Calculated properties

When In3NiSi2Y3 (P-62m, No. 189) is calculated with r2SCAN, the volume-normalised absorption cross-section of a small spherical particle in water over 400–700 nm is 11 μm²/μm³ and the volume-normalised absorption cross-section of a small spherical particle in water over 700–1350 nm is 4.5 μm²/μm³.

We ran r2SCAN on B4CoW3 (Pmm2, No. 25) and found that its volume-normalised absorption cross-section of a small spherical particle in water over 400–700 nm is 13 μm²/μm³ and its volume-normalised absorption cross-section of a small spherical particle in water over 700–1350 nm is 4.0 μm²/μm³.

We ran r2SCAN on ordered CoGa0.75Al0.25 (P4/mmm, No. 123) and found that its volume-normalised absorption cross-section of a small spherical particle in water over 400–700 nm is 19 μm²/μm³ and its volume-normalised absorption cross-section of a small spherical particle in water over 700–1350 nm is 6.7 μm²/μm³.

When TiTaN (P4/mmm) is calculated with r2SCAN, the volume-normalised absorption cross-section of a small spherical particle in water over 400–700 nm is 12 μm²/μm³ and the volume-normalised absorption cross-section of a small spherical particle in water over 700–1350 nm is 5.6 μm²/μm³.

When CaCo2RhSi2 (Imma, No. 74) is calculated with r2SCAN, the volume-normalised absorption cross-section of a small spherical particle in water over 400–700 nm is 18 μm²/μm³ and the volume-normalised absorption cross-section of a small spherical particle in water over 700–1350 nm is 6.3 μm²/μm³.

When CaGe2PtSi (I4mm, No. 107) is calculated with r2SCAN, the volume-normalised absorption cross-section of a small spherical particle in water over 400–700 nm is 14 μm²/μm³ and the volume-normalised absorption cross-section of a small spherical particle in water over 700–1350 nm is 5.3 μm²/μm³.

When LaPd6B (R-3m) is calculated with r2SCAN, the volume-normalised absorption cross-section of a small spherical particle in water over 400–700 nm is 16 μm²/μm³ and the volume-normalised absorption cross-section of a small spherical particle in water over 700–1350 nm is 5.2 μm²/μm³.

We ran r2SCAN on Dy2Ni3Si5 (Ibam) and found that its volume-normalised absorption cross-section of a small spherical particle in water over 400–700 nm is 13 μm²/μm³ and its volume-normalised absorption cross-section of a small spherical particle in water over 700–1350 nm is 5.8 μm²/μm³.

We ran r2SCAN on Al2Sc3Zr (P4/mmm, No. 123) and found that its volume-normalised absorption cross-section of a small spherical particle in water over 400–700 nm is 15 μm²/μm³ and its volume-normalised absorption cross-section of a small spherical particle in water over 700–1350 nm is 4.9 μm²/μm³.

When C4La3Mg (C2/m, No. 12) is calculated with r2SCAN, the volume-normalised absorption cross-section of a small spherical particle in water over 400–700 nm is 25 μm²/μm³ and the volume-normalised absorption cross-section of a small spherical particle in water over 700–1350 nm is 10 μm²/μm³.

We ran r2SCAN on CuZn3 (Pmmn) and found that its volume-normalised absorption cross-section of a small spherical particle in water over 400–700 nm is 11 μm²/μm³ and its volume-normalised absorption cross-section of a small spherical particle in water over 700–1350 nm is 3.9 μm²/μm³.

We ran r2SCAN on LaMoN3 (P4mm, No. 99) and found that its volume-normalised absorption cross-section of a small spherical particle in water over 400–700 nm is 6.1 μm²/μm³ and its volume-normalised absorption cross-section of a small spherical particle in water over 700–1350 nm is 3.2 μm²/μm³.

We ran r2SCAN on Ir2La3Si4 (C2/m, No. 12) and found that its volume-normalised absorption cross-section of a small spherical particle in water over 400–700 nm is 15 μm²/μm³ and its volume-normalised absorption cross-section of a small spherical particle in water over 700–1350 nm is 5.5 μm²/μm³.

We ran r2SCAN on AuCu4Ga (Pmmn, No. 59) and found that its volume-normalised absorption cross-section of a small spherical particle in water over 400–700 nm is 24 μm²/μm³ and its volume-normalised absorption cross-section of a small spherical particle in water over 700–1350 nm is 1.5 μm²/μm³.

We ran r²SCAN+rVV10 on La6SSb3Se2 (C2/m, No. 12) and found that its volume-normalised absorption cross-section of a small spherical particle in water over 400–700 nm is 12 μm²/μm³ and its volume-normalised absorption cross-section of a small spherical particle in water over 700–1350 nm is 15 μm²/μm³.

We ran r2SCAN on Ti5MoZn2 (I4/mmm) and found that its volume-normalised absorption cross-section of a small spherical particle in water over 400–700 nm is 13 μm²/μm³ and its volume-normalised absorption cross-section of a small spherical particle in water over 700–1350 nm is 5.4 μm²/μm³.

When Ag6CuMg5 (Immm, No. 71) is calculated with r2SCAN, the volume-normalised absorption cross-section of a small spherical particle in water over 400–700 nm is 16 μm²/μm³ and the volume-normalised absorption cross-section of a small spherical particle in water over 700–1350 nm is 1.6 μm²/μm³.

When CoInTi (P-62m, No. 189) is calculated with r2SCAN, the volume-normalised absorption cross-section of a small spherical particle in water over 400–700 nm is 12 μm²/μm³ and the volume-normalised absorption cross-section of a small spherical particle in water over 700–1350 nm is 3.0 μm²/μm³.

We ran r2SCAN on GaPd2Sc2 (Immm, No. 71) and found that its volume-normalised absorption cross-section of a small spherical particle in water over 400–700 nm is 19 μm²/μm³ and its volume-normalised absorption cross-section of a small spherical particle in water over 700–1350 nm is 6.7 μm²/μm³.

When Co2PdTi (P4/mmm, No. 123) is calculated with r2SCAN, the volume-normalised absorption cross-section of a small spherical particle in water over 400–700 nm is 7.8 μm²/μm³ and the volume-normalised absorption cross-section of a small spherical particle in water over 700–1350 nm is 2.5 μm²/μm³.

When Hf2Ru3Sc (P-3m1, No. 164) is calculated with r2SCAN, the volume-normalised absorption cross-section of a small spherical particle in water over 400–700 nm is 12 μm²/μm³ and the volume-normalised absorption cross-section of a small spherical particle in water over 700–1350 nm is 6.0 μm²/μm³.

We ran r2SCAN on Al2GaPd4Y (R-3m, No. 166) and found that its volume-normalised absorption cross-section of a small spherical particle in water over 400–700 nm is 32 μm²/μm³ and its volume-normalised absorption cross-section of a small spherical particle in water over 700–1350 nm is 3.2 μm²/μm³.

When Au2Ca3Zn4 (C2/m, No. 12) is calculated with r2SCAN, the volume-normalised absorption cross-section of a small spherical particle in water over 400–700 nm is 26 μm²/μm³ and the volume-normalised absorption cross-section of a small spherical particle in water over 700–1350 nm is 4.7 μm²/μm³.

When AgMg2Zn16 (R3m, No. 160) is calculated with r2SCAN, the volume-normalised absorption cross-section of a small spherical particle in water over 400–700 nm is 6.8 μm²/μm³ and the volume-normalised absorption cross-section of a small spherical particle in water over 700–1350 nm is 2.4 μm²/μm³.